Calculations on Sc₂YO₄ (Cmcm, orthorhombic) with r2SCAN yield a transparency bandwidth above the lowest plasmon energy of 3.54 eV, a width of the photon-energy range with indefinite permittivity of 0.61 eV, a metric chroma (C*) of 49, a CIE L* of 50, a color coordinate a* of 23 and a b* value of 43.